Simulation summary

crystal; method; energy barrier for the surface reaction from the adsorbed initial state [eV]
C2H5* dissociation to C2H4* + H* at the (10-11) surface of ruthenium; RPBE//rev-vdW-DF2; 0.36